Computed values

formula; symmetry; system; theory; remark; result
SiCl4 adsorbed on bare β-Si3N4(10-10); -; coverage 0.76 per nm², intact; r2SCAN+rVV10; at best metastable, as a reacted form is lower in r2SCAN+rVV10; "length of the shortest adsorbate-to-surface Cl-Si bond 2.39 angstrom; largest change in Si-Cl bond length on adsorption 0.122 angstrom"
bixbyite In2O3; Ia-3, cubic; Sn-vacancy pair (SnIn–VIn), charge -1, spin 1/2, on the In site with 6 O at a mean 2.18 Å and the In site with 6 O at a mean 2.19 Å, about C1 symmetry, nucleus: In with 6 O at 2.11 to 2.24 Å, 2.23 Å from the atom with the most spin; DD-PBE0 on HSE06 geometries; "this charge is never the stable one; the isotropic part lacks core polarization"; "isotropic hyperfine coupling constant a_iso for ¹¹⁵In -141 MHz; axial hyperfine parameter b for indium-115 (with A∥ = a + 2b) 0.58 MHz"
gas-phase dissociation NiI(NH2)⁺ (rearranged) → NiI⁺ + NH2; -; -; ωB97M-V//ωB97X-D3(BJ); "not checked against measurements; a ground state's spin is unsure"; dissociation energy at 0 K 2.38 eV
amorphous Al2O3 with 7.2 OH per nm²; -; "reaction [C5H7O2]* + Mo(PhEt)2 → [C5H7O2]Mo(PhEt)* + PhEt (Mo(PhEt)2 = bis(ethylbenzene)molybdenum) at a full inhibitor layer of acetylacetone (enol) (bound by Hacac + OH* → C5H7O2* + H2O; 3.6 per nm²), less one molecule per cell,, 1.11 nm² cell, gas at 10 Pa"; transition-state theory on rev-vdW-DF2//r2SCAN+rVV10; "not checked against measurements; a lower path may exist; from a constrained structure, not a true saddle; one patch of a glass that a learned potential made; the slab has a lower form; with estimated vibrations"; "log10 of the backward rate constant (s⁻¹) at 250 °C -4.2; log10 of the reaction probability per surface collision at 250 °C -29.9"